Crystal, Symmetry, experiment, Functional, Result
dicesium sodium ferricyanide (Cs₂NaFe(CN)₆), No. 14, -, DFT (r2SCAN), density ρ 2.65 g cm⁻³; E_hull (compound itself excluded from the hull) 94 meV per atom; cohesion energy 5.29 eV atom⁻¹
iron fluoride (Fe₂F₅), No. 2, -, r2SCAN+U, density ρ 4.05 g cm⁻³; E_hull (compound itself excluded from the hull) 32 meV per atom
potassium chromium vanadium fluoride (KCrVF₆), No. 47, -, r2SCAN+U, density ρ 3.34 g cm⁻³; E_hull (compound itself excluded from the hull) 14 meV per atom; D(EF) 0.19 per eV per atom
B2 PdAl, No. 221, "density = 7.812 g/cm³ (cubic, phase stable above 1128 K, X-ray)", DFT (PBE), density ρ 7.61 g cm⁻³; cohesion energy 4.44 eV atom⁻¹; D(EF) 0.32 per eV per atom
iron tungsten chloride (FeWCl₆), No. 1, -, r2SCAN+U+rVV10, density ρ 3.86 g cm⁻³; E_hull (compound itself excluded from the hull) -9 meV per atom
aluminium oxide hydroxide (AlO(OH)), No. 4, AlO(OH) (phase not stated): density = 3.06 g/cm³ (made by steam hydration of Al2O3; neither diaspore nor boehmite), r2SCAN+rVV10, density ρ 2.84 g cm⁻³; E_hull (compound itself excluded from the hull) 224 meV per atom; cohesion energy 5.27 eV atom⁻¹
V-Co-Cu compound VCo₂Cu, No. 225, -, DFT (r2SCAN), density ρ 8.46 g cm⁻³; E_hull (compound itself excluded from the hull) 60 meV per atom; cohesion energy 4.52 eV atom⁻¹; D(EF) 0.57 per eV per atom
Ca2Ir2PdSi, C2/m, -, DFT (r2SCAN), density ρ 9.50 g cm⁻³; E_hull (compound itself excluded from the hull) 57 meV per atom; cohesion energy 5.27 eV atom⁻¹; D(EF) 0.46 per eV per atom